Simulation summary

harmonic transition-state theory on r²SCAN+rVV10//rev-vdW-DF2 run on MoO2(NH3)Br* decomposition to MoO2(NH2)Br* + H* over Mo/N-terminated β-Mo2N(001) (remark: the same calculation in rev-vdW-DF2 missed its lab check on barriers) finished: log10 of the forward rate coefficient in s⁻¹ at 200 °C = 7.9, log10 of the forward rate coefficient in s⁻¹ at 300 °C = 8.7, log10 of the forward rate coefficient in s⁻¹ at 400 °C = 9.2, base-10 logarithm of the per-site reverse rate constant in s⁻¹ at 300 °C and unit coverages = -2.0
harmonic transition-state theory on r²SCAN+rVV10//rev-vdW-DF2 run on surface reaction C2H6_ads → C2H5_ads + H_ads on single-crystal Ru(10-11) (remark: the same calculation in rev-vdW-DF2 missed its lab check on barriers) finished: log10 of the forward rate coefficient in s⁻¹ at 200 °C = 7.8, log10 of the forward rate coefficient in s⁻¹ at 300 °C = 8.5, log10 of the forward rate coefficient in s⁻¹ at 400 °C = 9.0, base-10 logarithm of the per-site reverse rate constant in s⁻¹ at 300 °C and unit coverages = 3.1, log10 of the reactive uptake coefficient per gas-surface collision at T = 300 °C = -1.9